At the harmonic transition-state theory on optB88-vdW//rev-vdW-DF2 level, the elementary step SiCl4* → SiCl3* + Cl* on the Si termination of Mo3Si(110) at 11.8 nm⁻² N precoverage (slab area 1.35 × 10⁻¹⁴ cm² per cell) (remark: the same calculation in rev-vdW-DF2 missed its lab check on clean surfaces' barriers; the layer has a lower arrangement that the search missed; the surface itself rearranges; counts from the reactant's rearranged layer; may include a further rebuilding of the surface) shows a log10 of the reaction probability per collision from the gas (300 °C, if the layer doesn't block it) of -2.2. According to harmonic transition-state theory on RPBE//rev-vdW-DF2, the reaction Mo(C6H6)(CO)3* → Mo(cyclo[CCHCHCHCHCH])(CO)3* + H* on Mo(110) precovered with 11.4 O per nm² (1.75 nm² cell) (remark: the layer has a lower arrangement that the search missed; the layer rearranges into a higher form than its reference, and a lower one may exist; any barrier to entering the layer is left out) has a log10 of the reaction probability per collision from the gas (300 °C, if the layer doesn't block it) of -34.5. At the harmonic transition-state theory on rev-vdW-DF2 level, the elementary step AlI3* → AlI2* + I* on the Al termination of Al3Ta(110) at 7.2 nm⁻² Br precoverage (slab area 1.4 × 10⁻¹⁴ cm² per cell) (remark: this method missed its lab check on clean surfaces' barriers; the layer has a lower arrangement that the search missed; the surface itself rearranges; counts from the reactant's rearranged layer; may include a further rebuilding of the surface; any barrier to entering the layer is left out; may be too fast, as any rise to the separated fragments isn't counted) shows a log10 of the reaction probability per collision from the gas (300 °C, if the layer doesn't block it) of -1.7. According to harmonic transition-state theory on r2SCAN+rVV10//rev-vdW-DF2, the reaction Cu(P(CH3)3)(acac)* → Cu(acac)* + P(CH3)3* on Al-terminated θ-CuAl2(001) precovered with 5.5 CH3 per nm² (1.83 nm² cell, acac: acetylacetonate) (remark: the same calculation in rev-vdW-DF2 missed its lab check on clean surfaces' barriers; the saddle has no imaginary mode on a rigid slab; the surface itself rearranges; the layer rearranges into a higher form than its reference, and a lower one may exist; may be too fast, as any rise to the separated fragments isn't counted; further bonds break past the saddle) has a log10 of the reaction probability per collision from the gas (300 °C, if the layer doesn't block it) of 0.0. According to harmonic transition-state theory on rev-vdW-DF2, the reaction Ti(CH3)Cl3* → TiCl3* + CH3* on Al-terminated γ-TiAl(110) precovered with 3.7 CH3CH(CH2)CH3 per nm² (slab area 1.37 × 10⁻¹⁴ cm² per cell) (remark: this method missed its lab check on clean surfaces' barriers; the saddle has no imaginary mode on a rigid slab; the layer rearranges into a higher form than its reference, and a lower one may exist; may include a further rebuilding of the surface; any barrier to entering the layer is left out; may be too fast, as any rise to the separated fragments isn't counted) has a log10 of the reaction probability per collision from the gas (300 °C, if the layer doesn't block it) of -9.2. At the harmonic transition-state theory on RPBE//rev-vdW-DF2 level, CH3CH2I* → C2H5* + I* on Ru(0001) precovered with 1.3 cod nm⁻² (1.59 nm² cell, cod: 1,5-cyclooctadiene) (remark: any barrier to entering the layer is left out; further bonds break past the saddle) shows a log10 of the reaction probability per collision from the gas (300 °C, if the layer doesn't block it) of -3.0. According to harmonic transition-state theory on optB88-vdW//rev-vdW-DF2, CH3CH2I* → CH3CHI* + H*, Ir(111), 2.5 Me-amd nm⁻² precoverage (1.61 nm² cell, Me-amd: N,N'-dimethylacetamidinate) (remark: the same calculation in rev-vdW-DF2 missed its lab check on clean surfaces' barriers; any barrier to entering the layer is left out) has a log10 of the reaction probability per collision from the gas (300 °C, if the layer doesn't block it) of -6.5. According to harmonic transition-state theory on rev-vdW-DF2, the decomposition of adsorbed Si2H6 to adsorbed SiH3SiH2 and adsorbed H on silicon-terminated C54 TiSi2(111) with 15.4 preadsorbed fluorine atoms per square nanometer (slab area 1.36 × 10⁻¹⁴ cm² per cell) (remark: this method missed its lab check on clean surfaces' barriers; the layer has a lower arrangement that the search missed; the surface itself rearranges; counts from the reactant's rearranged layer; the top may be too high, as its layer is in a higher form than the reactant's; may include a further rebuilding of the surface) has a log10 of the reaction probability per collision from the gas (300 °C, if the layer doesn't block it) of -15.1. At the harmonic transition-state theory on rev-vdW-DF2 level, the reaction Rh(CH2CHCHCH2)(Cp)* → Rh(CH2CHCHCH2)* + (Cp)* on Rh(111) precovered with 12.7 H per nm² (slab area 1.57 × 10⁻¹⁴ cm² per cell) (remark: this method missed its lab check on clean surfaces' barriers; may be too fast, as any rise to the separated fragments isn't counted) shows a log10 of the reaction probability per collision from the gas (300 °C, if the layer doesn't block it) of 0.0. At the harmonic transition-state theory on optB88-vdW//rev-vdW-DF2 level, the reaction SiH3N(CH3)2* → N(CH3)2* + SiH3* on Si-terminated IrSi(011) (axes b < a < c) precovered with 3.8 N(CH3)2 per nm² (1.57 nm² cell) (remark: the same calculation in rev-vdW-DF2 missed its lab check on clean surfaces' barriers; the layer rearranges into a higher form than its reference, and a lower one may exist; any barrier to entering the layer is left out; only an estimate, as no saddle converged; may be too fast, as any rise to the separated fragments isn't counted) shows a log10 of the reaction probability per collision from the gas (300 °C, if the layer doesn't block it) of -5.1. At the harmonic transition-state theory on RPBE//rev-vdW-DF2 level, Co(CO)4* → Co(CO)3* + CO* on Co-precovered, Si-terminated CoSi2(111) (5.4 Co/nm²) (slab area 1.12 × 10⁻¹⁴ cm² per cell) (remark: the program warned about an electronic state; no saddle, as the path falls straight to the products; may be too fast, as any rise to the separated fragments isn't counted) shows a log10 of the reaction probability per collision from the gas (300 °C) of 0.0. At the harmonic transition-state theory on r2SCAN+rVV10//rev-vdW-DF2 level, dissociation of adsorbed SiHCl3 into SiHCl2* and Cl* on Si-terminated MoSi2(112) (tetragonal phase) bearing 4.0 PF3 per nm² (slab area 1.24 × 10⁻¹⁴ cm² per cell) (remark: the same calculation in rev-vdW-DF2 missed its lab check on clean surfaces' barriers; the layer has a lower arrangement that the search missed; the search may have missed a lower arrangement of the layer; any barrier to entering the layer is left out; only an estimate, as no saddle converged) shows a log10 of the reaction probability per collision from the gas (300 °C, if the layer doesn't block it) of -6.6. At the harmonic transition-state theory on optB88-vdW//rev-vdW-DF2 level, the transfer of one hydrogen atom from SiH3N(CH3)2* to the surface, leaving SiH2N(CH3)2*, on CoSi(100) (Co/Si-terminated, 3.4 preadsorbed CO/nm²) (slab area 1.17 × 10⁻¹⁴ cm² per cell) (remark: the same calculation in rev-vdW-DF2 missed its lab check on clean surfaces' barriers; may be too fast, as any rise to the separated fragments isn't counted) shows a log10 of the reaction probability per collision from the gas (300 °C, if the layer doesn't block it) of 0.0. At the harmonic transition-state theory on RPBE//rev-vdW-DF2 level, the reaction Co(acac)2* → Co(acac)* + acac* on Al/Co-terminated CoAl(110) (acac: acetylacetonate) shows a log10 of the reaction probability per collision from the gas (300 °C) of -16.5. According to harmonic transition-state theory on RPBE//rev-vdW-DF2, the elementary step NbF5* → NbF4* + F* on the Si termination of NbSi2(10-12) at 7.8 nm⁻² Cl precoverage (slab area 1.53 × 10⁻¹⁴ cm² per cell) (remark: the layer has a lower arrangement that the search missed; the surface itself rearranges; counts from the reactant's rearranged layer; any barrier to entering the layer is left out; may be too fast, as any rise to the separated fragments isn't counted) has a log10 of the reaction probability per collision from the gas (300 °C, if the layer doesn't block it) of -16.5. At the harmonic transition-state theory on rev-vdW-DF2 level, the reaction Ru(dmbd)(CO)3* → Ru(CO)3* + dmbd* on Al-terminated RuAl(100) precovered with 1.2 dmbd per nm² (1.61 nm² cell, dmbd: 2,3-dimethylbutadiene) (remark: this method missed its lab check on clean surfaces' barriers; any barrier to entering the layer is left out; may be too fast, as any rise to the separated fragments isn't counted) shows a log10 of the reaction probability per collision from the gas (300 °C, if the layer doesn't block it) of -0.2. At the harmonic transition-state theory on RPBE//rev-vdW-DF2 level, the dissociation SiH3N(CH3)2* → SiH2N(CH3)2* + H* on the mixed Ru/Si-terminated RuSi(110) surface (CsCl structure) precovered with 6.2 CO per nm² (slab area 0.97 × 10⁻¹⁴ cm² per cell) (remark: the surface itself rearranges; may be too fast, as any rise to the separated fragments isn't counted) shows a log10 of the reaction probability per collision from the gas (300 °C, if the layer doesn't block it) of -15.3. According to harmonic transition-state theory on r2SCAN+rVV10//rev-vdW-DF2, the transfer of one hydrogen atom from AlH(CH3)2* to the surface, leaving Al(CH3)2*, on Al3Sc(111) (Al/Sc-terminated, 4.3 preadsorbed N(CH3)2/nm²) (slab area 1.16 × 10⁻¹⁴ cm² per cell) (remark: the same calculation in rev-vdW-DF2 missed its lab check on clean surfaces' barriers; any barrier to entering the layer is left out) has a log10 of the reaction probability per collision from the gas (300 °C, if the layer doesn't block it) of 0.0. According to harmonic transition-state theory on RPBE//rev-vdW-DF2, the reaction Al(CH3CH(CH2)CH3)3* → Al(CH3CH(CH2)CH3)2* + CH3CH(CH2)CH3* on Al/Ni-terminated NiAl(110) precovered with 1.2 acac per nm² (1.64 nm² cell, acac: acetylacetonate) (remark: the saddle has no imaginary mode on a rigid slab; may be too fast, as any rise to the separated fragments isn't counted) has a log10 of the reaction probability per collision from the gas (300 °C, if the layer doesn't block it) of -22.1. At the harmonic transition-state theory on optB88-vdW//rev-vdW-DF2 level, the surface reaction SiH3N(CH3)2(ads) → SiH2N(CH3)2(ads) + H(ads) on NiSi(111) (Ni/Si termination, Ni precoverage 7.8 nm⁻²) (slab area 1.16 × 10⁻¹⁴ cm² per cell) (remark: the same calculation in rev-vdW-DF2 missed its lab check on clean surfaces' barriers; may be too fast, as any rise to the separated fragments isn't counted) shows a log10 of the reaction probability per collision from the gas (300 °C) of 0.0. At the harmonic transition-state theory on r2SCAN+rVV10//rev-vdW-DF2 level, the reaction Pt(CH3)2(CO)2* → Pt(CH3)2(CO)* + CO* on Si-terminated PtSi(011) (axes b < a < c) precovered with 5.7 I per nm² (slab area 1.58 × 10⁻¹⁴ cm² per cell) (remark: the same calculation in rev-vdW-DF2 missed its lab check on clean surfaces' barriers; the barrier may be too high, as the path starts above the reactants' lowest state; no saddle was found on the path; may be too fast, as any rise to the separated fragments isn't counted) shows a log10 of the reaction probability per collision from the gas (300 °C, if the layer doesn't block it) of -6.8.